First-principles data

* BaAg2O2 (I41/amd), C on O's site: r2SCAN with HSE06 band edges zero-phonon energy for hole capture at a centre of charge 0 1.54 eV, reorganization energy for hole capture by the q = 0 defect 0.42 eV, average phonon energy for hole capture in charge state 0 60 meV, classical barrier for nonradiative hole capture in charge state 0 0.76 eV, PL peak position for radiative hole capture by the 0 charge state 1.12 eV, emission bandwidth at 300 K for hole capture by a center of charge 0 0.41 eV
* ZnCaSi₂O₆ clinopyroxene, vacancy on the silicon sublattice: HSE (3−/4−) transition level above the valence band 5.17 eV, (3−/4−) transition level below the conduction band 1.00 eV
* Zr₃YN₄ (Cmmm), (201) face, Zr3YN4 termination above Zr3YN4: r²SCAN surface energy per unit area 1.46 J/m^2
* CuSrAs (P6₃/mmc), (101̄1) face, a half layer of Sr termination above Cu, from the bulk band edges: r²SCAN VBM depth below vacuum 2.11 eV
* Zr₃Y₄O₁₂ (P1): r²SCAN formation energy relative to the convex hull 7 meV/atom, atomization energy per atom 7.40 eV atom⁻¹, theoretical density 5.48 g cm⁻³
* Ta₂La₂BaN₆ (I4/mmm), (101) face, TaN termination above N: r²SCAN outward displacement of the outermost Ta atoms relative to the slab centre -0.15 Å, outward displacement of the outermost N atoms relative to the slab centre 0.16 Å
* monoclinic Bi₂Te₄O₁₁, tellurium self-interstitial: r2SCAN with HSE06 band edges (−/2−) double acceptor level above the valence band 2.61 eV, (−/2−) double acceptor level below the conduction band 1.46 eV
* SnZnP₁₄ (Pnma), substitutional selenium on the phosphorus site, site 8d at 0.14 0.05 0.12, in the growth that favours it most: r2SCAN with HSE06 band edges ΔE_f(q = +1) with the Fermi energy at the VBM 0.01 eV, ΔE_f(q = 0) with the Fermi energy at the VBM 1.34 eV, ΔE_f(q = -1) with the Fermi energy at the VBM 2.72 eV
* strontium zinc tungstate (Sr₂ZnWO₆) (P2₁/c): r2SCAN with HSE06 band edges (remark: only lower bounds; The perfect crystal gains by a distortion that a defect or a carrier set off in another calculation, so it is probably unstable at 0 K, and these numbers are for the undistorted form) p-type pinning level above the valence band edge 1.75 eV, E_C − E_F at the n-type dopability limit 0.51 eV
* Dy2Sn2O7 (Fd-3m), (110) surface, ending in half a plane of O over half a plane of DySn, half a plane of O and DySnO3: r²SCAN surface energy per unit area 1.42 J/m^2
* ZnBaGe (P6₃/mmc), (0001) face, a half layer of Ba termination above ZnGe: r²SCAN outward displacement of the outermost Ba atoms relative to the slab centre -0.43 Å
* Ga₂Ca₅N₄ (Cmce), (001) face, Ga termination above Ca: r²SCAN outward displacement of the outermost Ga atoms relative to the slab centre 0.08 Å
* Ti₂In₂O₇ (C2/m), vacancy on the oxygen sublattice, site 2c at 0 0 0.5: DD-RSH-CAM (remark: further charges may be stable) (2+/0) transition level above the valence band 4.85 eV, (2+/0) transition level below the conduction band 1.30 eV
* strontium gallate (SrGa₂O₄) (P2₁/c), neutral vacancy on the oxygen sublattice, site 4e at 0.26 0.59 0.54, O-rich: r²SCAN formation enthalpy 4.14 eV
* YRu4Sn6 (I-42m), (101) surface, ending in half a plane of Sn over Ru: r²SCAN WF 4.38 eV
* Sr1.833Ba0.167Ti6O13 (C2/m), random alloy: HSE calculated bandgap 1.39 eV
* InF₂ (C2/c), (111̄) face, F termination above a half layer of In and F: r²SCAN surface energy per unit area 0.41 J/m^2
* wolframite-type magnesium molybdate, substitutional fluorine on the oxygen site, site 4g at 0.28 0.39 0.06: HSE (remark: further charges may be stable) (+/0) donor level above the valence band 3.28 eV, (+/0) donor level below the conduction band 0.67 eV
* KCN (Pmmn), (100) surface, ending in half a plane of KCN over KCN: r²SCAN surface energy per unit area 0.19 J/m^2
* Mg₂₃Ce₆As (Fm3̄m), neutral vacancy on the magnesium sublattice, site 4a at 0 0 0, Mg-rich: r²SCAN formation enthalpy 0.96 eV
* AgRb₂As₃Se₆ (P2₁/c), vacancy on the silver sublattice, in the growth that favours it most: r2SCAN+rVV10 with HSE06 band edges (remark: further charges may be stable) formation energy for E_F in the middle of the band gap 0.12 eV
* Ca3Ga2P4 (C2/c), P vacancy, site 8f at 0.15 0.09 0.94, in the growth that favours it most: r2SCAN with HSE06 band edges (remark: further charges may be stable) ΔE_f(q = +3) with the Fermi energy at the VBM 1.49 eV, ΔE_f(q = +2) with the Fermi energy at the VBM 1.33 eV, ΔE_f(q = +1) with the Fermi energy at the VBM 1.14 eV, ΔE_f(q = 0) with the Fermi energy at the VBM 1.87 eV, ΔE_f(q = -1) with the Fermi energy at the VBM 2.72 eV, ΔE_f(q = -2) with the Fermi energy at the VBM 4.53 eV
* W₂NdRbO₈ (C2/c), (110) face, O termination above 2 O: r²SCAN outward displacement of the outermost O atoms relative to the slab centre 0.06 Å
* monoclinic ZrO2 (P21/c), interstitial F: HSE (remark: F_i(+1) can rearrange into a lower defect; F_i can rearrange into a lower defect) total spin moment for q = +1 2 μB